| Compound | Case | Functional | Remark | Lattice constant a [angstrom] | c [angstrom] |
|---|---|---|---|---|---|
| In-Lu co-doped wurtzite AlN with 8.33% In and 8.33% Lu on the cation sites | no applied stress, one SQS realization with cell contents Al₄₀In₄Lu₄N₄₈ | HSE06 | not checked against measurements | 3.192 | 5.076 |